DFT results

Ge7S5SeTe (space group R3m); DFT-PBEsol (remark: doubtful: it relaxed to a cell whose proportions differ from the given one's by over 8%); volume: 20.6 Å³ per atom
ordered Si0.5Ge0.5C (space group P3m1), under 8 GPa pressure; GFN1-xTB (tight binding); volume: 11.3 Å³ per atom